First-principles data

## InP, boron dopant on an indium site, charge 0, Td symmetry, atom: the defect's B, with 4 P as neighbours
r2SCAN results
maximum eigenvalue of the atom's 3×3 on-site Hessian block (all other atoms frozen): 8.45 eV/Å²
second-largest eigenvalue of the single-atom Hessian (all other atoms frozen): 8.44 eV/Å²
lowest eigenvalue of the single-atom Hessian (all other atoms frozen): 8.42 eV/Å²

## gaseous ReCl5, name: rhenium pentachloride
B2GP-PLYP-D3(BJ)//ωB97X-D3(BJ) results
remark: not checked against measurements
vertical ionization energy: 9.11 eV
IP_ad: 9.19 eV
VEA: 3.18 eV
EA (adiabatic): 3.75 eV
vertical electron detachment energy of the anion: 4.24 eV

## c-BN, interstitial aluminum atom, defect charge +3, concentration 1e20 cm⁻³, carrier-phonon scattering not included
PBEsol (partly with r2SCAN force constants) + T-matrix and Boltzmann transport results
remark: the same calculation in r2SCAN missed its lab check on dopants that give free carriers; the defect's scattering is probably a little low
lattice thermal conductivity at 300 K with a boundary scattering length of 20 nm: 45.4 W/(m·K)
lattice thermal conductivity at 300 K with a boundary scattering length of 100 nm: 90.2 W/(m·K)
lattice thermal conductivity at 300 K with a boundary scattering length of 1000 nm: 158 W/(m·K)

## a-InGaZnO (In:Ga:Zn = 1:1:4), In atom (neighbours O at 2.04, 2.14, 2.15, 2.18 and 2.19 Å; nearest metal Zn at 3.13 Å), defect-free, melt-quenched sample 3
HSE06 ΔSCF on r2SCAN geometries results
remark: not checked against measurements; a learned potential made the glass
core-electron binding energy shift ΔCEBE of In 3d from the In mean in the defect-free film: -0.23 eV